Calculated properties

a-SiO2 with free OH at 1.4 per nm², ligand transfer O* + SO2Cl2 → O-SO2Cl* + Cl*, which hands Cl to a top Si atom (originally bonded to 4 O), 1.45 nm² surface cell; ωB97M-V//r²SCAN+rVV10 (remark: not checked against measurements; one patch of a glass that a learned potential made; the site is in a strained three-membered ring; the surface is metastable, as it has a lower form); adsorption energy before reaction (negative if bound) -0.67 eV; reaction energy (from the separated reactants to the product) -1.62 eV; reaction energy (from the separated reactants to the product, at the best site found) -1.78 eV